DFT results

With B2GP-PLYP-D3(BJ)//ωB97X-D3(BJ), we obtain for the reaction InFBr(g) + e⁻ → InBr⁺(g) + F(g) + 2e⁻ (remark: not checked against measurements) a 0 K thermochemical limit for the reaction of 11.89 eV.
With r²SCAN, we obtain for an H atom (neighbours Zn at 1.73 Å (which has 4 O); nearest O at 2.36 and 2.38 Å) with the most spin in its sphere at interstitial H (charge 0; as H on metal; nearest metals Zn at 1.7 Å, In at 2.5 Å, Ga at 2.6 Å, In at 2.7 Å and In at 2.7 Å) in amorphous In-Ga-Zn-O (In:Ga:Zn = 2:1:1) (remark: a learned potential made the glass; this form is never the stable one in HSE06) a site-projected s spin magnetisation (PAW sphere) of 0.216 electrons.
With LAK, we obtain for Al2CoY (space group Cmcm) (at the r2SCAN equilibrium geometry, lattice constants ordered a < c < b) a specific Sharvin conductance, (111) plane of 0.607 ×10¹⁵ S/m².
Calculations on a Ga atom (bonded to 4 O; 3.41 Å from the defect) at interstitial H (charge -1; as a hydroxyl; nearest metals Zn at 2.4 Å, Ga at 2.5 Å, Zn at 2.6 Å, Ga at 2.7 Å and Zn at 2.7 Å) in amorphous In-Ga-Zn-O (In:Ga:Zn = 1:2:1) with r²SCAN (remark: such values missed their lab check; a learned potential made the glass; it may ionize in a larger cell; metals trap two of the electrons, and in HSE06 such forms are almost never as stable as charge +1) yield a ⁷¹Ga quadrupole coupling constant (C_Q) of 21.5 MHz and an electric field gradient asymmetry parameter of 0.59.
With binary-encounter-Bethe (BEB) theory on Hartree-Fock orbitals with an ωB97M-V threshold, we obtain for gaseous Co(CO)(NO)(PH3) (name: carbonyl(nitrosyl)(phosphine)cobalt) (remark: not checked against measurements; its ionization threshold is unsure; Hartree-Fock's electronic state may differ from DFT's; spin-contaminated) a total ionization cross section at an incident electron energy of 50 eV of 10.4 Å², a total ionization cross section at an incident electron energy of 70 eV of 11.6 Å², a total ionization cross section at an incident electron energy of 100 eV of 11.9 Å², a total ionization cross section at an incident electron energy of 200 eV of 10.3 Å², a total ionization cross section at an incident electron energy of 500 eV of 6.55 Å² and a total ionization cross section at an incident electron energy of 1000 eV of 4.12 Å².
Calculations on the reaction Mo(C6H6)2 → C12H11Mo* + H* (by C-H scission) at a full inhibitor layer of (dimethylamino)trimethylsilane (bound by SiMe3(NMe2) → SiC5H14N* + ½ H2; 2.0 per nm²), less one molecule per cell, on bare W(110) (1.48 nm² cell) with r²SCAN+rVV10 (remark: not checked against measurements) yield a surface reaction barrier starting from the adsorbed state of 0.07 eV.
With ωB97M-V/SMD//B3LYP-D4, we obtain for the first transition state in the aqueous oxidation of the Si-Si bond of Si(SiH3)2(OH)-SiH3 (a cluster model of silicon) by peracetic acid (3 further explicit waters, etchant at 1 mol/L, multistep oxidation; at this point: Si-O forms) a Wiberg bond order (WBO) of the silicon–silicon bond to the leaving group of 0.89, a charge of the central Si in Knizia's intrinsic atomic orbital scheme of 0.59 e, a leaving Si atom charge (IAO) of 0.25 e and a WBI of the forming Si–O bond of 0.21.
With ωB97M-V//ωB97X-D3(BJ), we obtain for gaseous In(NH2)2 (name: diamidoindium) an In 5s character of the added electron's orbital in the geometry-optimised anion of 40 %, a N 2p character of the added electron's orbital in the geometry-optimised anion of 25 %, an In 5p character of the added electron's orbital in the geometry-optimised anion of 23 %, an excess-electron MO fraction outside the free atoms' occupied AO shells (optimized anion) of 6 % and an rms radius of the added electron's orbital at the anion equilibrium geometry of 2.1 Å.
Calculations on the reaction [C2H5O]* + MoO2Cl2 → Cl* + [C2H5O]MoO2Cl at a full inhibitor layer of ethanol (bound by EtOH + OH* → C2H5O* + H2O; 5.4 per nm²) on a-Al2O3 with an OH site density of 7.2 sites/nm² (1.11 nm² supercell, gas pressure 10 Pa) with transition-state theory on ωB97M-V//r²SCAN+rVV10 (remark: not checked against measurements; an unconfirmed saddle; one patch of a glass that a learned potential made; the slab has a lower form; with estimated vibrations) yield an activation energy for reaction out of the adsorbed state from the Arrhenius equation at 400 °C of 0.58 eV, a log10 of the first-order rate constant for reaction of the adsorbed species, in s⁻¹, at 400 °C of 8.9, a log10 of the reverse rate constant in s⁻¹ at 400 °C of 10.6 and a log10 of the reaction probability per impingement at T = 400 °C of -2.0.
Calculations on SiHBr2(ads) → SiHBr(ads) + Br(ads) on Si-terminated TaSi2(10-12) with harmonic transition-state theory on r²SCAN+rVV10//rev-vdW-DF2 (remark: the same calculation in rev-vdW-DF2 missed its lab check on barriers; the surface itself rearranges; no saddle was found on the path) yield a lg(k_rev/s⁻¹) at 300 °C, site-normalised, unit coverages of 5.4.
With harmonic transition-state theory on r²SCAN+rVV10//rev-vdW-DF2, we obtain for the loss of one I atom from adsorbed AlI3 to the Cu(111) surface, leaving AlI2* and I* (remark: the same calculation in rev-vdW-DF2 missed its lab check on barriers; it probably has a faster way to split) a base-10 logarithm of the forward reaction rate constant in s⁻¹ at 200 °C of 11.5, a base-10 logarithm of the forward reaction rate constant in s⁻¹ at 300 °C of 11.7, a base-10 logarithm of the forward reaction rate constant in s⁻¹ at 400 °C of 11.8, a lg(k_rev/s⁻¹) at 300 °C, site-normalised, unit coverages of 11.6 and a log₁₀ of the surface reaction probability per collision from the gas phase at 300 °C of 0.0.
Calculations on the reaction HCHO* → CH2* + O* on Si-terminated C49-TiSi2(021) (axes a < c < b) with optB88-vdW//rev-vdW-DF2 (remark: the same calculation in rev-vdW-DF2 missed its lab check) yield a transition-state energy referenced to the vapor-phase reactant of -1.37 eV.
With B3LYP-D4/C-PCM, we obtain for the Si(OH)3-NHSiH3 cluster model of silicon nitride at the second transition state of HF-mediated Si–N bond hydrolysis in water (3 further explicit waters, etchant at 1 mol/L, associative path; at this point: Si-N breaks and H transfer) an internuclear distance of the scissile Si–N bond to the leaving group of 2.436 Å and a magnitude of the unstable-mode frequency of 182 cm-1.
With GGA-PBEsol, we obtain for O at an interstitial site in zinc-blende aluminium phosphide (q = -2) an on-site IFC of O (isotropic) of 10.5 eV/Å².
Calculations on yttrium- and cerium-doped Pca2_1 Hf0.5Zr0.5O2 with the two dopants on 6.25% and 3.12% of the cation sites respectively and 1.56% of the O sites vacant for charge compensation (fully relaxed (zero stress), one Zr15Hf14Y2CeO63 SQS realization, single ferroelectric domain, Voigt axes 1 ∥ long lattice vector and 3 ∥ P counted from fluorite) with HSE (remark: not checked against measurements) yield a C11 of 344 GPa, a C22 of 393 GPa, a C33 of 392 GPa, a C23 of 129 GPa, a C13 of 106 GPa and a C12 of 135 GPa.
Calculations on polar orthorhombic (Pca21) ZrO2 with Ce on 6.25% of the cation sites ((001) film at -2% biaxial strain, one quasi-random Zr30Ce2O64 cell) with DFT-LDA (remark: not checked against measurements) yield a mean static dielectric constant at fixed strain of 24.8, an out-of-plane static dielectric constant at fixed strain of 27.6, a mean electronic dielectric constant of 5.66, a static k value along the long a-axis at fixed strain of 21.0, a static dielectric tensor component ε22 at constant strain of 25.7 and an εc at fixed strain (static, polar axis) of 27.6.